compound & system & functional & minimum Si(ads)-Si(surf) bond distance [Å] & Si–Cl bond distance in the adsorbate [Å] \\
\hline
SiCl adsorbed on Rh(111) precovered with 15.9 Si per nm² & 1.01 nm² cell & rev-vdW-DF2 & 2.34 & 2.07 \\